Calculations on F_i defect in amorphous In-Ga-Zn oxide, cation ratio In:Ga:Zn = 4:2:3 (at a site where it rests at charge -1 as a fluoride ion, with F bonded to In at 2.23 Å, In at 2.25 Å, Zn at 2.49 Å, Fermi level at the conduction band minimum, against ½F2) with HSE06 (relaxed in HSE06) (remark: a learned potential made the glass; not checked against measurements; one site in one model) yield an E_f (q = -1) of -2.42 eV. With B2GP-PLYP-D3(BJ)//ωB97X-D3(BJ), we obtain for the gas-phase dissociative ionization e⁻ + InHEt2 → InHEt + C2H5⁺ + 2 e⁻ (remark: not checked against measurements) a thermochemical threshold E_th(0 K) of 10.50 eV. With r²SCAN molecular dynamics, we obtain for one impact of a neutral 5 eV H atom on one-layer-thick 2D MoS2 (incident along the normal, aimed at a point 0.1 Å from the highest Mo atom, on a line that passes 1.77 Å from S at the top and 1.80 Å from S at the top, slab at 0 K, depths below the host's highest atom, negative above it) (remark: one trajectory, not a mean) an instantaneous depth of the bombarding particle 0.3 fs into the trajectory of -2.41 Å, an instantaneous depth of the bombarding particle 2.3 fs into the trajectory of -1.78 Å, an instantaneous depth of the bombarding particle 4.4 fs into the trajectory of -1.15 Å, an instantaneous depth of the bombarding particle 6.4 fs into the trajectory of -0.52 Å, an instantaneous depth of the bombarding particle 8.6 fs into the trajectory of 0.11 Å and an instantaneous depth of the bombarding particle 10.4 fs into the trajectory of 0.45 Å. Calculations on a Si dangling bond (backed by three N) near the interface of Si3N4 on the polar faces of GaN (5.1 Å into the amorphous Si3N4 from interface 2, the N face, (000-1), of GaN against Si3N4, total charge 0, reaction: among the atoms of Si-H + NH3, a step that breaks Si-H, Si-H and N-H and forms Si-H, Si-H and H-N) with r²SCAN+rVV10 (remark: one path at one site in one model; a more direct path may be much lower; not checked against measurements) yield a forward energy barrier of 1.87 eV and a reverse barrier of 1.87 eV. With RPBE on r²SCAN geometries, we obtain for silicon on the copper sublattice at the γ_us configuration for (110) slip by 1/2[1-10] in copper (Cu) (space group Fm-3m) (remark: not checked against measurements) a segregation energy at the site closest to the fault plane (negative = bound) of -0.243 eV. Calculations on NH3 adsorbed on fluorinated rutile TiO2(110), with 5.2 terminal F and 5.2 bridging F per nm² (coverage 0.87 per nm², intact) with HSE06-D3//r²SCAN+rVV10 (remark: not checked against measurements; depends on the slab's thickness; the surface is metastable, as it has a lower form) yield an adsorption energy (negative if bound) of -0.82 eV. With ωB97M(2)//PBE0-D3(BJ), we obtain for the gas-phase reaction SnH3(OH) → SnH2 + H2O (remark: not checked against measurements) a one-step enthalpic barrier at 298 K of 208.6 kJ/mol. With RPBE//rev-vdW-DF2, we obtain for the reaction Cu(acac)2* → Cu(CH3C(O)CHC(CH2)O)(acac)* + H* on Al-terminated θ-CuAl2(001) precovered with 15.9 Al per nm² (1.83 nm² cell, acac: acetylacetonate) (remark: a bond is so stretched that an adsorbate may be little more than its pieces; an adsorbed state may be short-lived; it may split as it lands) an activation barrier relative to the adsorbed reactant of 1.52 eV.